Computed values

[HSE06] SiO2/4H-SiC stack with (0001) and (000-1) interfaces, C atom (bonded to 3 Si at 1.78 to 1.79 Å; 0.0 Å from the defect's centre; 0.8 Å into the 4H-SiC from the interface at the C face (000-1) of 4H-SiC) at a C dangling bond (backed by three Si) (charge -1; 0.8 Å into the 4H-SiC from the interface at the C face (000-1) of 4H-SiC) in a stack (remark: one small model of the interface): net charge on C from ground-state IAO population analysis = -1.20 e
[harmonic transition-state theory on rev-vdW-DF2] elementary step CH3N(CH2)CH3* + * → CH3N(CH)CH3* + H* on Ru(0001) (remark: this method missed its lab check on barriers): log10 k_f(200 °C) in s⁻¹ = 10.4, log10 k_f(300 °C) in s⁻¹ = 10.9, log10 k_f(400 °C) in s⁻¹ = 11.3, log10 k_b (s⁻¹ per site, unit coverages) at 300 °C = 7.7
[r2SCAN+rVV10] TiCl4 adsorbed on fluorinated hexagonal La2O3(0001), with 15.0 F per nm², coverage 0.83 × 10¹⁴ cm⁻², molecular state (remark: one of several forms of this termination; the surface is metastable, as it has a lower form): Q_Bader(adsorbate), net = 0.03 e, ΔE_vac on adsorption = 0.22 eV
[HSE06 (partly with r2SCAN force constants) + T-matrix and Boltzmann transport] m-ZrO2, C-on-Zr substitution, direction-averaged, neutral vacancy-interstitial-type complex with carbon off-center, concentration 1x10^20 cm^-3 (remark: the same calculation in r2SCAN missed its lab check; the host's anharmonic force constants fit less well than usual): lattice thermal conductivity (LTC) at T = 200 K = 11.8 W m⁻¹ K⁻¹, lattice thermal conductivity (LTC) at T = 400 K = 6.72 W m⁻¹ K⁻¹, lattice thermal conductivity (LTC) at T = 600 K = 4.95 W m⁻¹ K⁻¹
[transition-state theory on r2SCAN+rVV10] amorphous Al2O3 with 7.2 OH per 100 Å² of surface, reaction O-H* + Ru(EtCp)2 → O-Ru(EtCp)* + EtCpH (Ru(EtCp)2 = bis(ethylcyclopentadienyl)ruthenium) at a full inhibitor layer of ethanol (bound by EtOH + OH* → C2H5O* + H2O; 5.4 per nm²), 1.11 nm² slab cell, gas phase at 10 Pa (remark: not checked against measurements; a higher saddle may lie on the way; from a constrained structure, not a true saddle; one patch of a glass that a learned potential made; the slab has a lower form; with estimated vibrations): log10 of the net turnover frequency in s⁻¹ at 150 °C, neglecting competing reactions = -46.9, log10 of the net turnover frequency in s⁻¹ at 250 °C, neglecting competing reactions = -38.4, log10 of the net turnover frequency in s⁻¹ at 350 °C, neglecting competing reactions = -32.6
[HSE06 on r2SCAN geometries] InGaZnO4 quenched into the amorphous state at 270 K ps⁻¹, O atom (bonded to 1 In and 2 Ga; 2.91 Å from the defect) at an O vacancy holding two H (charge +2; as one H on metal and a hydroxyl; the missing O was bonded to 2 In and 2 Ga; nearest metals Ga at 1.8 Å, In at 2.0 Å, Ga at 2.4 Å, In at 2.6 Å and In at 3.7 Å) (remark: such values missed their lab check; a learned potential made the glass): ¹⁷O C_Q = 5.33 MHz
[r2SCAN+rVV10] H/Si(001)-(2×1) with rebonded SB-type steps, reaction SiHCl(g) + H* → SiH2Cl* (insertion in a surface bond) at a surface Si atom that is rebonded to a step, slab model with a 4.73 nm² lateral cell (remark: other bonds change too; the product isn't quite the equation's): difference in zero-point energy between the product and the separated reactants (product minus reactants) = 0.06 eV
[HSE06] Sn-substituted ZrO2 with the tetragonal P42/nmc structure and an Sn cation fraction of 18.8%, cell and ions relaxed to zero stress, single Zr26Sn6O64 SQS cell (remark: not checked against measurements; the tetragonal cell is distorted, and is tetragonal only on average): shortest axis of the pseudocubic unit cell = 5.083 Å, median of the three pseudocubic lattice parameters = 5.083 Å, longest pseudocubic axis = 5.278 Å
[r2SCAN-D4//PBE0-D3(BJ)] gas-phase reaction SnMe3(OEt) → SnMe2(OEt) + Me: bond-breaking enthalpy at 298 K = 257.3 kJ/mol
[scalar-relativistic Hartree-Fock] isolated neutral S–Ni atom pair, lowest state found, E(AB) − E(A) − E(B) (remark: not checked against measurements): V(r = 1.1 Å) = 37.71 eV, V(r = 1.2 Å) = 24.94 eV, V(r = 1.3 Å) = 16.32 eV, V(r = 1.4 Å) = 10.54 eV, V(r = 1.5 Å) = 6.601 eV, V(r = 1.6 Å) = 3.934 eV
[transition-state theory on rev-vdW-DF2//r2SCAN+rVV10 (no better than guessing on published processes)] clean TiN(100) versus amorphous SiO2 with a surface OH density of 4.1 per nm², initial uptake of bis(tert-butylimido)bis(dimethylamido)molybdenum after the inhibitor acetylacetone (enol) (100 Pa; a full layer wherever it stays), precursor partial pressure 10 Pa (remark: this method missed its lab check on sticking probabilities; first steps on ideal surfaces, not a film's selectivity; one patch of a glass that a learned potential made; the slab has a lower form; this approach missed its lab check on selectivity; uptake on SiO2 may be too high; uptake on TiN(100) may be too low): log10 of the uptake rate on TiN(100) over that on SiO2 at 150 °C = -55.6, log10 of the uptake rate on TiN(100) over that on SiO2 at 250 °C = -47.1, log10 of the uptake rate on TiN(100) over that on SiO2 at 350 °C = -41.3
[rev-vdW-DF2] MoCp(NO) adsorbed on Mo(110): minimum Mo-Mo bond length between adsorbate and surface = 2.54 Å, minimum adsorbate–surface C–Mo distance = 2.67 Å, minimum adsorbate–surface N–Mo distance = 2.02 Å, minimum adsorbate–surface O–Mo distance = 2.09 Å, longest Mo-C bond length in the adsorbate = 2.38 Å, r_max(C–C), adsorbate-internal bonds = 1.44 Å
[ωB97X-D3(BJ)] prereaction complex for the ligand exchange TaI5(g) + AlCl3(g) → TaClI4(g) + AlCl2I(g), multiplicity: singlet: Al–I distance (bond formed in the reaction) = 2.67 Å, Mayer bond order (MBO) of the Al–I bond created during the reaction = 0.61
[ωB97M(2)//PBE0-D3(BJ)] the gas-phase reaction SnMe3(NEtMe) → SnHMe3 + MeN=CHMe (remark: not checked against measurements): one-step enthalpy of the transition state relative to the reactants at 298 K = 246.7 kJ/mol
[RPBE-D3(0) on r2SCAN+rVV10 geometries] one Kr atom on free-standing graphene with a six-atom hole (one ring), in its physisorption well: size of the largest atomic moment that opposes the main one (in its PAW sphere) = 0.52 μB, size of the largest atomic moment (in its PAW sphere) = 0.52 μB
[ωB97M-V/SMD//B3LYP-D4] the aqueous cleavage of the Si-Si bond of SiH(SiH3)(OH)-SiH3 (a cluster model of silicon) by acid hydrolysis with H3O⁺, 3 further explicit waters, etchant at 1 mol/L, associative path (remark: this method missed its lab check; probably too high, as the hydronium must stay beside the bond): ΔE‡_elec(gas) contribution to ΔG‡ (25 °C) = 225.8 kJ/mol, implicit solvation term in ΔG‡ (25 °C) = -140.7 kJ/mol, ΔZPE‡ at 25 °C = 9.5 kJ/mol, finite-temperature enthalpy correction to the Gibbs free energy barrier (without ZPVE) at 25 °C = -6.6 kJ/mol, entropic component of the activation free energy (−TΔS, 25 °C) = 65.2 kJ/mol
[r2SCAN] a-In-Zn-O (cation ratio In:Zn = 1:1), metal with a share of the trapped electrons at interstitial H (charge -1; with two electrons trapped on metals) (remark: such values missed their lab check, which had only other elements; a learned potential made the glass; most sites may ionize in a larger cell; some sites aren't minima in HSE06; most sites include a lasting rearrangement of the glass; most sites are probably less stable than at charge +1): mean absolute ¹¹⁵In NQCC (C_Q) for the 5 sites with 5 O in the first coordination shell = 210 MHz
[PBEsol] β-Si3N4(0001) with 6.0 NH2/nm² and 6.0 NH/nm², band of the antisymmetric N-H stretch of weakly hydrogen-bonded NH2 bonded to Si (2 modes per cell) at the reacting site before the step N-H* + SiMe3Cl → N-SiMe2Cl* + CH4, computational cell 1.5 nm² in area (remark: not checked against measurements): IR intensity per cell with the field normal to the surface = 15 km/mol
[r2SCAN+rVV10] bare Cu(111), reaction CH3S* → CH3* + S* at a full inhibitor layer of methanethiol (bound by MeSH → CH3S* + ½ H2; 6.1 per nm²), 1.48 nm² cell: Bader atomic charge of the Cu atom taking part in the reaction, at the transition state = 0.29 e, Bader atomic charge of the C atom taking part in the reaction, at the transition state = -0.20 e, Bader atomic charge of the S atom taking part in the reaction, at the transition state = -0.55 e
[DD-RSH-CAM] ZB InAs, Sn-on-As substitution (remark: spin-orbit coupling matters here, and is left out; this method missed its lab check): donor level (0/+) above E_v = 0.15 eV, donor level (0/+) below E_c = 0.38 eV
[HSE06-D3(BJ)//r2SCAN+rVV10] clean anatase TiO2(001), etch step HBr(g) → Br (on 1 Ti) + H (on 1 O) (HBr splitting its H-Br bond, starting over Ti and O), periodic surface cell, 1.28 nm² in area (remark: not checked against measurements): product energy with respect to the separated reactants = -2.50 eV
[r2SCAN on HSE06 geometries] C [No. 227], lattice vacancy, charge +1, spin 1/2, about C2v symmetry, nucleus: C with 4 C at 1.50 to 1.56 Å, 1.5 Å from the atom with the most spin, mean of 4 alike (remark: in a test radical the isotropic part was over 25% off the all-electron value): A_iso(¹³C) = -15.7 MHz, b(¹³C) (where A∥ = a + 2b) = 1.33 MHz
[optB88-vdW//rev-vdW-DF2] scission of chemisorbed CH3CH2CH3 into adsorbed CH3CH2CH2 and adsorbed H on CsCl-type RuSi(110) with Ru/Si termination (remark: the same calculation in rev-vdW-DF2 missed its lab check): forward activation barrier from the adsorbed reactant = 1.16 eV, transition-state energy referenced to the vapour-phase reactant = 0.73 eV
[HSE06 on r2SCAN geometries] non-crystalline In–Ga–Zn oxide with [In]:[Ga]:[Zn] = 2:1:1, O atom (bonded to 3 Ga; 2.74 Å from the defect) at an O vacancy holding two H (charge 0; as two H on metals; the missing O was bonded to 2 Ga and 1 Zn; nearest metals Ga at 1.9 Å, Zn at 1.9 Å, Ga at 2.2 Å, Ga at 2.8 Å and In at 3.6 Å) (remark: such values missed their lab check; a learned potential made the glass; includes a lasting rearrangement of the glass): ¹⁷O C_Q = 5.36 MHz